Calculated properties

| Crystal | System | Theory | Remark | Result |
|---|---|---|---|---|
| MoSe₂ (6 layers, stacked AbA BcB CaC AbA BcB CaC) | stacking order: bottom → top, anions: uppercase | optB86b-vdW | not checked against measurements | average electrostatic potential at the atoms of layer 2 relative to those of layer 1 (layers numbered from the bottom) -42.1 mV; average electrostatic potential at the atoms of layer 3 relative to those of layer 2 (layers numbered from the bottom) -52.4 mV; average electrostatic potential at the atoms of layer 4 relative to those of layer 3 (layers numbered from the bottom) -52.3 mV; average electrostatic potential at the atoms of layer 5 relative to those of layer 4 (layers numbered from the bottom) -52.4 mV; average electrostatic potential at the atoms of layer 6 relative to those of layer 5 (layers numbered from the bottom) -60.1 mV |
| a 5-layer stack of MoS2 in AbA BcB AbA BcB CbC stacking | sites lettered from the bottom, anions in capitals | optB86b-vdW | not checked against measurements | average electrostatic potential at the atoms of layer 2 relative to those of layer 1 (layers numbered from the bottom) -48.8 mV; average electrostatic potential at the atoms of layer 3 relative to those of layer 2 (layers numbered from the bottom) 56.7 mV; average electrostatic potential at the atoms of layer 4 relative to those of layer 3 (layers numbered from the bottom) -58.5 mV; average electrostatic potential at the atoms of layer 5 relative to those of layer 4 (layers numbered from the bottom) -9.2 mV |
| multilayer WSe₂ with 5 layers in AbA-CaC-AbA-CaC-AbA registry | stacking order: bottom → top, anions: uppercase | optB86b-vdW | not checked against measurements | average electrostatic potential at the atoms of layer 2 relative to those of layer 1 (layers numbered from the bottom) 57.2 mV; average electrostatic potential at the atoms of layer 3 relative to those of layer 2 (layers numbered from the bottom) -47.5 mV; average electrostatic potential at the atoms of layer 4 relative to those of layer 3 (layers numbered from the bottom) 47.5 mV; average electrostatic potential at the atoms of layer 5 relative to those of layer 4 (layers numbered from the bottom) -57.2 mV |
| 4-layer stack of BN in Ab Bc Cb Ba stacking | stacking order: bottom → top, anions: uppercase | HSE06 on r2SCAN+rVV10 geometries | not checked against measurements | average electrostatic potential at the atoms of layer 2 relative to those of layer 1 (layers numbered from the bottom) 132.9 mV; average electrostatic potential at the atoms of layer 3 relative to those of layer 2 (layers numbered from the bottom) 4.2 mV; average electrostatic potential at the atoms of layer 4 relative to those of layer 3 (layers numbered from the bottom) 88.5 mV |
| 4-layer stack of H-MoTe2 in AbA BcB CbC BcB stacking | stacking order: bottom → top, anions: uppercase | HSE06 on r2SCAN+rVV10 geometries | not checked against measurements | average electrostatic potential at the atoms of layer 2 relative to those of layer 1 (layers numbered from the bottom) -41.8 mV; average electrostatic potential at the atoms of layer 3 relative to those of layer 2 (layers numbered from the bottom) -0.8 mV; average electrostatic potential at the atoms of layer 4 relative to those of layer 3 (layers numbered from the bottom) -8.5 mV |
| a 5-layer stack of WS2 in AbA BcB CbC BcB CaC stacking | sites lettered from the bottom, anions in capitals | optB86b-vdW | not checked against measurements | average electrostatic potential at the atoms of layer 2 relative to those of layer 1 (layers numbered from the bottom) -49.8 mV; average electrostatic potential at the atoms of layer 3 relative to those of layer 2 (layers numbered from the bottom) -0.7 mV; average electrostatic potential at the atoms of layer 4 relative to those of layer 3 (layers numbered from the bottom) 0.1 mV; average electrostatic potential at the atoms of layer 5 relative to those of layer 4 (layers numbered from the bottom) -63.8 mV |
| 4-layer stack of InSe in AbbA BaaB AccA CaaC stacking | stacking order: bottom → top, anions: uppercase | optB86b-vdW | not checked against measurements | average electrostatic potential at the atoms of layer 2 relative to those of layer 1 (layers numbered from the bottom) 20.9 mV; average electrostatic potential at the atoms of layer 3 relative to those of layer 2 (layers numbered from the bottom) -9.6 mV; average electrostatic potential at the atoms of layer 4 relative to those of layer 3 (layers numbered from the bottom) -18.6 mV |